Computed values

crystal; symmetry; case; functional; remark; defect formation energy [eV]
Sc10Ga3Sb3; P-62m; neutral Sc vacancy (next to 3 Ga, 3 Sb and 8 Sc), 32-atom cell, from the pure elements; HSE06; doubtful: it includes the strain energy of another functional's geometry; 2.00
Sr2MnGe2O7; P-421m; neutral Ge-on-Sr antisite, 48-atom cell, from the pure elements; PBEsol; -; 4.98
HfTaFe4; F-43m; neutral Ta-on-Fe antisite, 24-atom cell, from the pure elements; PBEsol; -; 0.86
YNiCuSi2; I-4m2; neutral Cu-on-Ni antisite, 25-atom cell, from the pure elements; mBEEF; doubtful: it includes the strain energy of another functional's geometry; 0.52
Ag4GeSb3Te8; R-3m; neutral Ge-on-Te antisite (Ge_{Te}) (next to 3 Ag and 3 Sb), vs. pure elements, 32 atoms/cell; PBEsol; -; 0.86
TaNb3P4; P1; neutral P vacancy (site 4 of 5), 32-atom cell, from the pure elements; r²SCAN+SOC; doubtful: it includes the strain energy of another functional's geometry; 4.42
ordered InP0.375As0.625; R3m; neutral P-on-In antisite (P_{In}) (site 2 of 8), vs. pure elements, 48 atoms/cell; r²SCAN; -; 2.62
La4NP2Bi; Cmcm; neutral La vacancy (V_{La}) (next to 2 N), vs. pure elements, 32 atoms/cell; HSE06; doubtful: it includes the strain energy of another functional's geometry; 6.30
Pd2AuAg2In2; C2/m; neutral Pd-on-Au antisite (Pd_{Au}), vs. pure elements, 28 atoms/cell; PBEsol; -; -0.36
Nb2WReSe8; Pmm2; neutral Re-on-Nb antisite (site 2 of 2), 24-atom cell, from the pure elements; r²SCAN+rVV10; -; 1.14
Co6NiSi7; C2/m; neutral B at an interstitial site (B_{i}), vs. pure elements, 28 atoms/cell; LDA; doubtful: it includes the strain energy of another functional's geometry; 0.83
Ti2IrRh9; P4/mmm; neutral Rh vacancy (V_{Rh}) (site 2 of 4), vs. pure elements, 48 atoms/cell; r²SCAN; -; 2.78
Fe2CoNi5; Pbam; neutral Co-on-Ni antisite (Co_{Ni}) (site 3 of 3), vs. pure elements, 32 atoms/cell; r²SCAN; -; 0.12
La2Pd4CuGa3; P-4m2; neutral Ga-on-Pd antisite (site 2 of 3), 30-atom cell, from the pure elements; PBEsol; -; 0.43
Na4Ag2PSb; Amm2; neutral Na-on-Ag antisite (Na_{Ag}), vs. pure elements, 32 atoms/cell; HSE06; doubtful: it includes the strain energy of another functional's geometry; 0.42
La8Ge5As; I-4; neutral Ge vacancy (V_{Ge}) (site 2 of 2), vs. pure elements, 28 atoms/cell; r²SCAN+SOC; doubtful: it includes the strain energy of another functional's geometry; 3.09